First-principles data

| crystal | space group | system | theory | D(E) averaged from about 0.2 eV below to about 0.2 eV above E$_F$ [states/eV per atom] | average Fermi velocity [10⁵ m/s] | elastic strain energy [meV/atom] | average of the two in-plane principal stresses (tension taken as positive) [GPa] |
|---|---|---|---|---|---|---|---|
| NiSi2 | Fm-3m | +0.75% biaxial strain in the (001) plane | PBE | 0.300 | 6.862 | 0.409 | 0.700 |